DFT results

Within hybrid DFT (HSE06), Pd substituting for Cu in Sr2CuO3 (Immm) (1 in 5) is found to have a density of states within about 0.4 eV of the Fermi energy of 0.055 states/eV per atom.

CaO3Ru (001) (Pnma, no. 62) (7.9-Å-thick slab) was studied in HSEsol (remark: doubtful: the result may have an error that comes from the set-up or the analysis), where its largest local spin magnetic moment μ_spin equals 1.234 Bohr magnetons.

Neutral P on the Co site in CoPRh (P4/nmm, no. 129) (supercell of 24 atoms) was studied in HSE03, where its density of states within about 0.4 eV of the Fermi energy equals 0.322 states/eV per atom.

A Na-on-Zr substitution in TeZr (P-6m2, no. 187) (1 in every 18 substituted) was studied in DFT (r2SCAN), where its substitution energy equals 1.2 eV.

Within r2SCAN+D3(BJ), the (100) surface of Y2Ge3N4O3 (P-421m) (11.7 Å film) is found to have a specific surface energy of 2.2 J/m^2.

Co5Ga4Mn (110) (P4/mmm, no. 123) (6.0-Å-thick slab) was studied in DFT (r2SCAN) (remark: doubtful: the cell isn't fully relaxed), where its E_vac − EF equals 4.8 eV.

Neutral S on the Se site (site 2 of 3) in ordered CdS0.2Se0.6Te0.2 (Cm, no. 8) (30-atom supercell, referenced to the pure elements) was studied in r2SCAN+rVV10, where its defect formation enthalpy ΔHf equals -0.2 eV.

Within r2SCAN+SOC, B2Ga3NP4 (11-20) (R3m, no. 160) (5.2-Å-thick slab) (remark: doubtful: it includes the strain energy of another functional's geometry) is found to have a specific surface energy of 1.0 J/m^2.